- SiO adspecies on the Si termination of Mo5Si3(110): optB88-vdW//rev-vdW-DF2 (remark: the same calculation in rev-vdW-DF2 missed its lab check on binding energies) harmonic free energy of adsorption at 10 Pa (200 °C) -1.00 eV, harmonic free energy of adsorption at 10 Pa (300 °C) -0.75 eV, harmonic free energy of adsorption at 10 Pa (400 °C) -0.50 eV
- wurtzite GaN with 25% Gd on the cation sublattice, relaxed lattice parameters and positions (zero stress), one Ga36Gd12N48 SQS, no configurational averaging: r2SCAN (remark: the same calculation in r2SCAN+rVV10 missed its lab check) optical permittivity perpendicular to c 6.07, optical permittivity along c 6.11
- hydroxylated monoclinic HfO2(-111), with 2.3 terminal OH and 2.3 bridging OH per nm², C atom (in C9H17HfN2O3; bonded to H, O and 2 C; one of 2 alike) of the adsorbed product of the step O-Hf(C5H5)(NMe2)2* + O3 → O-Hf(NMe2)2(C5H5O3)* (earlier: HfCp(NMe2)3 binds at O-H and loses NMe2 as HNMe2), coverage 0.76 per nm²: PBEsol ΔSCF on r2SCAN+rVV10 geometries (remark: its lab check passed, but had no case like this; the product may have lower forms) core-level C 1s binding energy (from the vacuum level of the adsorbate-free surface, calibrated to one measured line) 291.43 eV
- gas-phase reaction CoCp(CO) + SiF(OH)(OSiH3)2 → CoH(OSiF(OSiH3)2)Cp(CO), second reactant: a molecular model of a silanol beside a fluoride; surface modeled: silica: ωB97X-D3(BJ) activation entropy at 298 K and 1 bar (from separated reactants, singlet path) -234.0 J/(mol K), zero-point contribution to the activation enthalpy (from separated reactants, singlet path) -1.0 kJ/mol
- low-density amorphous structure of InGaZnO4 at 5.24 grams per cubic centimetre, O atom (of a hydroxyl; neighbours Ga at 1.94 Å (which has 4 O), Zn at 2.11 Å (4 O), In at 2.24 Å (6 O); H at 0.974 Å; 0.97 Å from the defect) at interstitial H (charge +1; as a hydroxyl; nearest metals Ga at 2.3 Å, Zn at 2.6 Å, In at 2.6 Å, Zn at 3.1 Å and Zn at 3.4 Å): HSE06 on r2SCAN geometries (remark: such values missed their lab check; a learned potential made the glass; the sign means little, as η is near 1) quadrupole coupling C_Q of ¹⁷O -5.49 MHz, field-gradient asymmetry η 0.93
- atomic H adsorbed on Al-terminated θ-CuAl2(001) precovered with 10.9 O per nm², A = 1.46 nm²: rev-vdW-DF2 (remark: the surface itself rearranges; the layer has a lower arrangement that the search missed; may include a further rebuilding of the surface) shortest bond from adsorbate H to surface Cu 1.56 Å, shortest bond from adsorbate H to surface Al 1.82 Å
- CH3I/MoSi2(10-11) (hexagonal phase, Si termination): optB88-vdW//rev-vdW-DF2 (remark: the same calculation in rev-vdW-DF2 missed its lab check) adsorption energy (negative if bound) -0.55 eV, formation energy (against CH4(g), HI(g) and H2(g)) 0.08 eV
- the reaction CH3N(CH2)CH2O* + O* → CH3N(CH2)CHO* + OH* on Cu(111): rev-vdW-DF2 (remark: not checked against measurements) reaction energy (each species adsorbed separately) -0.74 eV
- hydroxylated ZrO2(-111) in the monoclinic phase, with 4.5 bridging OH/nm², full inhibitor layer of acetylacetone (enol) (bound by Hacac + OH* → C5H7O2* + H2O), in-plane cell area 1.33 nm², areal density of 3.0 molecules/nm²: r2SCAN+rVV10 highest occupied level of the slab (relative to vacuum) -4.96 eV, lowest unoccupied level of the slab (relative to vacuum) -1.75 eV
- cyclo[CCCCHCH] adsorbed on Sc/Si-terminated ScSi(010) (axes c < a < b): rev-vdW-DF2 (remark: this method missed its lab check) formation energy (against CH4(g) and H2(g)) 5.95 eV
- atomic P on the Ni-terminated δ-Ni2Si(100) surface, axes b < a < c, 1.9 P atoms/nm², most stable site: rev-vdW-DF2 vibrational frequency of P in the fixed host (lowest of three modes) 143 cm⁻¹, vibrational frequency of P in the fixed host (middle of three modes) 218 cm⁻¹, vibrational frequency of P in the fixed host (highest of three modes) 321 cm⁻¹
- rutile TiO2 supercell (8 formula units) containing 2 oxygen vacancies and 2 Pb substituting for Ti, space group Cm, lowest-energy configuration sampled, fully relaxed at zero pressure: HSE06 on r2SCAN+rVV10 geometries (remark: not checked against measurements; the rutile cell is probably only metastable; the rutile cell is partly reconstructed) theoretical band gap 3.3 eV
- aqueous [Ru(NO3)2(H2O)4]⁺, octahedral, doublet, ligand bound by 2 O; ligand, in any protonation state: nitrate: ωB97M-V/SMD//B3LYP-D4 with no outer waters Wiberg bond order from Ru to the ligand's O 0.48, lowest Wiberg bond order from Ru to water 0.34, highest Wiberg bond order from Ru to water 0.37
- dried a-SiO2 with strained, exposed Si atoms and 1.4 free OH groups per nm², C atom (in CH3; bonded to 3 H, and to Si of the surface) of reacted AlMe3 (split into C2H6Al (on O) and CH3 (on Si)), adsorbed at an areal density of 0.69/nm²: r2SCAN ΔSCF on r2SCAN+rVV10 geometries (remark: its lab check passed, but had no case like this; one small patch, and a learned potential made the glass; the surface is metastable, as it has a lower form; other products may be lower) core-level C 1s binding energy (from the vacuum level of the adsorbate-free surface, calibrated to one measured line) 290.44 eV
- the gas-phase dissociative electron attachment e⁻ + SiCl2(PH3) → SiCl(PH3)⁻ + Cl: r2SCAN-D4//ωB97X-D3(BJ) (remark: not checked against measurements; a ground state's spin is unsure) thermochemical threshold energy at 0 K 3.21 eV
- wurtzite GaN with 16.7% La on the cation sublattice, Ga40La8N48 SQS (one configuration), (0001) film strained biaxially by +3%, homogeneous +P to -P or reverse switching through the layered hexagonal structure: LDA (remark: the same calculation in r2SCAN+rVV10 missed its lab check; real films switch at far lower fields) intrinsic coercive field from the path's steepest slope (forward) 31.3 MV/cm, intrinsic coercive field from the path's steepest slope (backward) 31.3 MV/cm
- hydroxylated α-Al2O3(0001), with 15.3 bridging OH per nm², band of the rock of CH3 bonded to O (2 modes per cell) at the reacting site after the step O-H* + Hf(MeCp)2Me(OMe) → O-Hf(MeCp)2(OMe)* + CH4, 1.4 nm² cell: r2SCAN+rVV10 (remark: not checked against measurements; the product may have lower forms) infrared intensity (per cell, field normal to the surface) 3.1 km/mol
- reaction Ru(Me-amd)2(CO)2(g) + 2 SiH3Cl(g) → RuSi(s) + 2 CH3NCCH2(g) + SiCl2(g) + 2 HCN(g) + 2 CO(g) + 6 H2(g), Me-amd: N,N'-dimethylacetamidinate: ωB97M-V with measured sublimation enthalpies and rev-vdW-DF2's formation energy of the solid (remark: this method missed its lab check) reaction enthalpy at 298 K 6.85 eV
- single silicon atom on the (111) face of silver: PBEsol (remark: not checked against measurements) adsorption energy from the free atom (negative if bound) -3.635 eV
- gaseous benzotriazole: ωB97M-V//ωB97X-D3(BJ) C 2p share of the orbital emptied by vertical ionization 75 %, N 2p share of the orbital emptied by vertical ionization 24 %, root-mean-square radius of the orbital emptied by vertical ionization 2.0 Å
- ruthenium at the Σ3 (112)[1-10] symmetric tilt grain boundary in fcc rhodium, substituted for Rh where the boundary is most open, one solute atom per 0.71 nm² of grain boundary: r2SCAN (remark: this method missed its lab check) segregation energy from a substitutional site in bulk Rh (negative if bound) 0.14 eV
- p(2×1)-O/Mo(110) (0.5 ML, threefold hollow), Cl atom (bonded to 3 Mo of the surface) of reacted AlCl3 (split into AlCl2 (on O) and Cl (on Mo)), adsorbed at an areal density of 0.89/nm²: RPBE ΔSCF on r2SCAN+rVV10 geometries (remark: its lab check passed, but had no case like this; other products may be lower) core-level Cl 2p3/2 binding energy (from the Fermi level, calibrated to one measured line) 199.04 eV
- (2×1) Si(001) with H termination everywhere else, band of the bend of CH bonded to C and Si (the highest in wavenumber of 3 such; one mode per cell) at the reacting site after the step C2H2(g) → C2H2* (at the two atoms of one dimer (bare Si and bare Si)), simulation cell of 2.4 nm²: rev-vdW-DF2 (remark: not checked against measurements; the product may have lower forms) infrared intensity (per cell, field normal to the surface) 0.0 km/mol
- Ge(100)-(2×1):H with one H per dimer atom, reaction Ge-H* + SiH3Cl → Ge-SiH3* + HCl, 1.28 nm² supercell, gas pressure 10 Pa: transition-state theory on ωB97M-V//r2SCAN+rVV10 (remark: r2SCAN+rVV10 missed its lab check on sticking probabilities; with estimated vibrations) log10 of the rate constant of the reaction from the adsorbed state in s⁻¹ (250 °C) -5.1